Calculated properties

Compound  Case  Method  Remark  Result
interstitially incorporated K in amorphous Na2Si2O5  net charge +1, mean of the cells  r²SCAN  a learned potential made the glass  Bader charge of K (at the transition state of migration) 0.85 e; net spin moment (at the transition state of migration) 0 μB; distance from K to its nearest atom (at the transition state of migration) 2.47 Å; strain energy of the glass (at the transition state of migration) 1.55 eV
K_i in a-SiCN:H ([H] = 39 at.%)  net charge +1, mean of the cells  r²SCAN  the glass is a bond-switching model  Bader charge of K (at the transition state of migration) 0.89 e; net spin moment (at the transition state of migration) 0 μB; distance from K to its nearest atom (at the transition state of migration) 2.36 Å; strain energy of the glass (at the transition state of migration) 0.33 eV
an extra K atom in amorphous Ta2O5  charge +1, mean over cells' lowest sites  r²SCAN  a learned potential made the glass  Bader charge of K 0.87 e; net spin moment 0 μB
interstitial K in amorphous SiBCN containing 8% H  net charge +1, mean of the cells  r²SCAN  the glass is a bond-switching model; the guest binds to a flaw of the glass in some cells  Bader charge of K (at the start of migration) 0.89 e; net spin moment (at the start of migration) 0 μB; distance from K to its nearest atom (at the start of migration) 2.86 Å; strain energy of the glass (at the start of migration) -0.97 eV
interstitially incorporated K in amorphous Zn2SiO4  net charge +1, mean of the cells  r²SCAN  a learned potential made the glass  Bader charge of K (at the start of migration) 0.84 e; net spin moment (at the start of migration) 0 μB; distance from K to its nearest atom (at the start of migration) 2.51 Å; strain energy of the glass (at the start of migration) 0.67 eV
interstitially incorporated K in amorphous MgSiO3  charge state +1, averaged over the lowest-energy site in each cell  r²SCAN  a learned potential made the glass  Bader charge of K 0.86 e; net spin moment 0 μB
K interstitial in hydrogenated amorphous silicon nitride (a-SiN:H, 20 at.% H)  net charge 0, mean of the cells  r²SCAN  the glass is a bond-switching model; charge or spin leaves the guest in some cells  Bader charge of K (at the transition state of migration) 0.80 e; net spin moment (at the transition state of migration) 1 μB; distance from K to its nearest atom (at the transition state of migration) 2.24 Å; strain energy of the glass (at the transition state of migration) 2.86 eV
interstitially incorporated K in amorphous CaMgSi2O6  net charge +1, mean of the cells  r²SCAN  a learned potential made the glass  Bader charge of K (at the start of migration) 0.84 e; net spin moment (at the start of migration) 0 μB; distance from K to its nearest atom (at the start of migration) 2.59 Å; strain energy of the glass (at the start of migration) 0.90 eV
an extra K atom in amorphous TiO2  charge +1, mean over cells' lowest sites  r²SCAN  a learned potential made the glass  Bader charge of K 0.86 e; net spin moment 0 μB
an extra K atom in amorphous Zr2Al2O7  charge +1, mean over cells' lowest sites  r²SCAN  a learned potential made the glass  Bader charge of K 0.80 e; net spin moment 0 μB
lone potassium adatom on suspended monolayer 1H-WSe2 with one oxygen dopant replacing an Se atom of the upper face  adsorbed from above  r2SCAN+rVV10  -  Bader charge of K 0.90 e; shortest K-O distance 2.48 Å
interstitially incorporated K in amorphous Al3O3N  net charge +1, mean of the cells  r²SCAN  a learned potential made the glass  Bader charge of K (at the transition state of migration) 0.72 e; net spin moment (at the transition state of migration) 0 μB; distance from K to its nearest atom (at the transition state of migration) 2.33 Å; strain energy of the glass (at the transition state of migration) 2.79 eV